DFT results

pristine Mo(110), surface Mo atom (bonded to 2 H and 10 Mo; 0.1 Å above the adsorbate-free surface's top heavy atom) beside reacted SiH3(NMe2) (split into C2H6NSi (on Mo) and 3 × H (on Mo)), adsorbate coverage of 0.89 per nm² / PBEsol ΔSCF on r²SCAN+rVV10 geometries (remark: its lab check passed, but had no case like this; other products may be lower) / Mo 3d5/2 binding energy (referenced to the Fermi level, calibrated to one measured line) 227.84 eV / XPS chemical shift of Mo 3d5/2 from the substrate component -0.05 eV